DFT results

formula, space group, case, theory, remark, result
Hf2In5, -, "(100)-oriented slab, about 10 Å thick, with thallium in place of the outermost indium", HSE12, -, D(E) averaged from about 0.2 eV below to about 0.2 eV above EF 0.517 states/eV per atom
orthorhombic MgNiSn2, Cmmm, "(100) slab, 9.2-Å-thick slab", DFT-LDA, -, theoretical energy gap 0.00 eV
tetragonal LaBi3, I4/mmm, "(100) slab, 4.7-Å-thick slab", SevenNet-l3i5 (machine-learned potential), -, surface energy 0.52 J/m²
cubic FeIr3, Pm-3m, "ruthenium atom occupying an iron lattice site (RuFe), substitution level 1/8", GGA-PBEsol, "doubtful: the cells may be in different spin or electronic states, so their differences needn't come from the stated change", D(E) averaged from about 0.4 eV below to about 0.4 eV above EF 1.128 states/eV per atom; degree of spin polarisation around EF 8.50 %; cell spin magnetic moment 10.95 Bohr magnetons; maximum site-projected spin moment 2.520 Bohr magnetons
double perovskite Sr2CuOsO6, -, "(100) slab, 5.3-Å-thick slab", r2SCAN+D3(BJ)-ATM, doubtful: it includes the strain energy of another functional's geometry, surface energy 0.87 J/m²
CaPdSeO6, P312, -, HSE, -, atomic volume 12.0 Å³/atom
ZrPtSi, Pnma, "In substituting for Si, 1 in 8", HSE, doubtful: the cell isn't fully relaxed, ΔE_sub 2.27 eV
orthorhombic IrIn3, Pnma, -, r²SCAN, -, atomic volume 20.9 Å³/atom
monoclinic Al2Si2O7, C2/m, "(010) slab, 8.1-Å-thick slab", DFT-LDA, -, ionisation energy 7.95 eV
orthorhombic GeO, Imm2, "freestanding sheet, 4L", DFT-LDA, -, E_vac − E_CBM 3.48 eV
Mg4Ni5Sn6, Cm, "neutral Mg vacancy (site 4 of 4), 45-atom cell", r²SCAN, -, D(E) averaged from about 0.4 eV below to about 0.4 eV above EF 0.478 states/eV per atom
Ta2Pt2SiGe, Pm, -, GGA-PBEsol, -, transverse wave speed cT in a polycrystalline solid 2.346 km s⁻¹; θD from the mean sound velocity 313.7 K